Computed values

| crystal | space group | system | functional | remark | result |
|---|---|---|---|---|---|
| Ti4V9 | R-3m | - | DFT-LDA | - | density of states within about 0.4 eV of the Fermi level 1.633 states/eV per atom |
| ordered Ta0.25Nb0.75Al3 | P2/m | gallium on the aluminum site (site 1 of 6), 1 out of 24 | r2SCAN-L | - | density of states within about 0.4 eV of the Fermi level 0.169 states/eV per atom |
| AgCu8In3 | Cm | - | r²SCAN | - | density of states within about 0.4 eV of the Fermi level 0.358 states/eV per atom |
| TiCo8 | I4/mmm | - | SOGGA | doubtful | density of states within about 0.4 eV of the Fermi level 1.145 states/eV per atom; spin polarisation near the Fermi level -60.95 %; largest spin moment on one atom 1.474 μB |
| U3Al2Si3 | I4cm | niobium on the uranium site (10-fold site), 1 out of 12 | MS0 | - | density of states within about 0.4 eV of the Fermi level 1.473 states/eV per atom |
| rock-salt cerium monoxide | - | neutral oxygen vacancy, 32 atoms per supercell | r2SCAN+D3(BJ)+SOC | - | density of states within about 0.4 eV of the Fermi level 2.002 states/eV per atom |
| HfRu2FeC | P4/mmm | neutral ruthenium vacancy, 30 atoms per supercell | rSCAN | - | density of states within about 0.4 eV of the Fermi level 0.456 states/eV per atom; spin polarisation near the Fermi level -6.87 %; net spin moment of the cell 4.533 μB; largest spin moment on one atom 1.513 μB |
| pentatitanium trisilicide (Ti5Si3) | I4/mcm | neutral interstitial boron atom, 32 atoms per supercell | HSE03 | - | density of states within about 0.4 eV of the Fermi level 0.768 states/eV per atom |
| MoFe4Pt | F-43m | neutral molybdenum vacancy, 24 atoms per supercell | GGA-PBEsol | doubtful | density of states within about 0.4 eV of the Fermi level 0.912 states/eV per atom; spin polarisation near the Fermi level -0.95 %; net spin moment of the cell 27.68 μB; largest spin moment on one atom 1.863 μB |
| Au5SiSb | P4/mmm | neutral Si interstitial, 28-atom cell | DFT-LDA | - | density of states within about 0.4 eV of the Fermi level 0.289 states/eV per atom |
| La3Zn2Ga | P4/mmm | lithium on the zinc site, 1 out of 8 | GGA-PBEsol | - | density of states within about 0.4 eV of the Fermi level 0.906 states/eV per atom |
| ordered SrRhGe0.5Si0.5 | P4mm | potassium on the strontium site (next to 4 Rh and 4 Si), 1 out of 8 | r²SCAN | - | density of states within about 0.4 eV of the Fermi level 0.498 states/eV per atom |
| Zr3Pt2AuAl3 | P31m | - | GGA-PBEsol | - | density of states within about 0.4 eV of the Fermi level 0.530 states/eV per atom |
| fcc ruthenium monohydride | - | iron on the ruthenium site, 1 out of 16 | HSE12 | - | density of states within about 0.4 eV of the Fermi level 0.361 states/eV per atom; spin polarisation near the Fermi level -13.78 %; net spin moment of the cell 1.659 μB; largest spin moment on one atom 3.546 μB |
| Ir5RhAl6 | Cmmm | - | HSE | - | density of states within about 0.4 eV of the Fermi level 0.194 states/eV per atom |
| Hf2Mo4CN5 | C2 | neutral Hf vacancy, 36-atom cell | r²SCAN | - | density of states within about 0.4 eV of the Fermi level 0.326 states/eV per atom |
| Ba3Nb2SnO9 | P-3m1 | - | WC | - | density of states within about 0.4 eV of the Fermi level 0.285 states/eV per atom |
| Pt3Ni3Ge2Si4 | Pmm2 | arsenic on the silicon site (site 3 of 4), 1 out of 16 | GGA-PBEsol | - | density of states within about 0.4 eV of the Fermi level 0.315 states/eV per atom |
| Nb3Cu2Al4 | C2/m | - | r²SCAN | - | density of states within about 0.4 eV of the Fermi level 0.530 states/eV per atom |
| YbCoNiSi2 | F222 | - | TM | doubtful | density of states within about 0.4 eV of the Fermi level 0.568 states/eV per atom |
| Al4NPAs2 | Pmm2 | - | vdW-DF3-opt2 | - | density of states within about 0.4 eV of the Fermi level 0.044 states/eV per atom |
| Ti3Co2Ga3 | P31m | - | GGA-PBEsol | - | density of states within about 0.4 eV of the Fermi level 0.591 states/eV per atom |
| Hf6NiTe2 | P31m | neutral nickel-on-hafnium antisite defect (14-fold site), 27 atoms per supercell | r2SCAN+rVV10 | - | density of states within about 0.4 eV of the Fermi level 0.573 states/eV per atom |
| La2PdAgGe2 | P-6m2 | - | HISS | - | density of states within about 0.4 eV of the Fermi level 0.425 states/eV per atom |
| Ti2AlO | P6_3/mmc | neutral oxygen vacancy, 32 atoms per supercell | r²SCAN | - | density of states within about 0.4 eV of the Fermi level 0.603 states/eV per atom |
| Sc2Ni5Cu5 | Pmmm | Ti substituting for Sc (next to 10 Cu and 8 Ni), 1 in 4 | SCAN+rVV10 | - | density of states within about 0.4 eV of the Fermi level 0.781 states/eV per atom |
| SrIrIn2 | Cmcm | barium on the strontium site, 1 out of 8 | HSE | - | density of states within about 0.4 eV of the Fermi level 0.402 states/eV per atom |
| HfZr2TaSe8 | C2/m | - | HSE06+D3(BJ) | - | density of states within about 0.4 eV of the Fermi level 0.237 states/eV per atom |
| Ag6Sn5 | C2/m | neutral tin vacancy (4-fold site), 33 atoms per supercell | DFT-LDA | - | density of states within about 0.4 eV of the Fermi level 0.358 states/eV per atom |
| Nb2MoZn | P4/mmm | hafnium on the niobium site, 1 out of 16 | r2SCAN+SOC | - | density of states within about 0.4 eV of the Fermi level 0.530 states/eV per atom |
| Ti2VMoC4 | R3m | tungsten on the vanadium site, 1 out of 4 | rev-vdW-DF2 | - | density of states within about 0.4 eV of the Fermi level 0.363 states/eV per atom |
| Au3SnSb2 | I4/mmm | - | HSE | - | density of states within about 0.4 eV of the Fermi level 0.374 states/eV per atom |